compound	space group	system	theory	Bader charge of the Li atom (defect charge +1) [e]
galena (lead sulfide)	#225	interstitial Li	r2SCAN+rVV10	0.87